Simulation summary

LDA predicts that tetragonal PbS₂ (lead(IV) sulfide) (space group P4₂/nmc) (remark: doubtful: it relaxed to a cell whose proportions differ from the given one's by over 8%) has an elastic modulus C44 of 15.89 GPa and a ν_H of 0.361.
HSE06 gives KLaI4 (space group P4/mmm) an elastic modulus C44 of 3.99 GPa, a ν_H of 0.311, a longitudinal sound velocity v_l (polycrystalline) of 2.610 km/s, a speed of sound (shear waves, polycrystal) of 1.368 km/s and an elastic Debye temperature θ_D of 129.3 K.
SevenNet-0 (machine-learned potential) gives tetragonal Ti₂Pd₂Co₂ZnAl (space group P4̄m2) an elastic modulus C44 of 50.11 GPa, a ν_H of 0.410, a longitudinal sound velocity v_l (polycrystalline) of 5.001 km/s, a speed of sound (shear waves, polycrystal) of 1.956 km/s and an elastic Debye temperature θ_D of 276.0 K.
PET-OMat-S (machine-learned potential) predicts that ZrMn2Pd9 (space group P4/mmm) has an elastic modulus C44 of 86.84 GPa, a ν_H of 0.319, a longitudinal sound velocity v_l (polycrystalline) of 4.649 km/s, a speed of sound (shear waves, polycrystal) of 2.398 km/s and an elastic Debye temperature θ_D of 320.5 K.
SevenNet-0 (machine-learned potential) gives tetragonal Hf₄NiAs (space group P4/mcc) an elastic modulus C44 of 35.16 GPa, a ν_H of 0.380, a longitudinal sound velocity v_l (polycrystalline) of 3.894 km/s, a speed of sound (shear waves, polycrystal) of 1.714 km/s and an elastic Debye temperature θ_D of 217.7 K.
PET-OMat-S (machine-learned potential) predicts that tetragonal Cr₅Mo₂ (space group I4/mmm) has an elastic modulus C44 of 81.73 GPa, a ν_H of 0.293, a longitudinal sound velocity v_l (polycrystalline) of 6.337 km/s, a speed of sound (shear waves, polycrystal) of 3.427 km/s and an elastic Debye temperature θ_D of 485.5 K.
MACE-MPA-0 (machine-learned potential) predicts that Sc5RhPd4 (space group P4/mmm) has an elastic modulus C44 of 43.05 GPa, a ν_H of 0.346, a longitudinal sound velocity v_l (polycrystalline) of 4.704 km/s, a speed of sound (shear waves, polycrystal) of 2.281 km/s and an elastic Debye temperature θ_D of 291.8 K.
SevenNet-l3i5 (machine-learned potential) predicts that rhombohedral ScInS₂ (space group R3m) has an elastic modulus C44 of 9.36 GPa, a ν_H of 0.327, a longitudinal sound velocity v_l (polycrystalline) of 4.068 km/s, a speed of sound (shear waves, polycrystal) of 2.064 km/s and an elastic Debye temperature θ_D of 243.4 K.
MACE-MPA-0 (machine-learned potential) gives trigonal Cs₂LiCrH₆ (space group P3̄m1) an elastic modulus C44 of 7.33 GPa, a ν_H of 0.321, a longitudinal sound velocity v_l (polycrystalline) of 2.850 km/s, a speed of sound (shear waves, polycrystal) of 1.464 km/s and an elastic Debye temperature θ_D of 189.8 K.
MACE-MPA-0 (machine-learned potential) predicts that tetragonal Hf₃NiRh₂ (space group P4/mmm) has an elastic modulus C44 of 46.65 GPa, a ν_H of 0.390, a longitudinal sound velocity v_l (polycrystalline) of 3.983 km/s, a speed of sound (shear waves, polycrystal) of 1.694 km/s and an elastic Debye temperature θ_D of 221.6 K.
PBEsol gives CaFeNiSi2 (space group I-4m2) an elastic modulus C44 of 89.66 GPa, a ν_H of 0.224, a longitudinal sound velocity v_l (polycrystalline) of 6.981 km/s, a speed of sound (shear waves, polycrystal) of 4.162 km/s and an elastic Debye temperature θ_D of 559.8 K.
MACE-MPA-0 (machine-learned potential) predicts that rhombohedral Y₃AsO₆ (space group R3̄) has an elastic modulus C44 of 47.78 GPa, a ν_H of 0.333, a longitudinal sound velocity v_l (polycrystalline) of 6.346 km/s, a speed of sound (shear waves, polycrystal) of 3.173 km/s and an elastic Debye temperature θ_D of 431.6 K.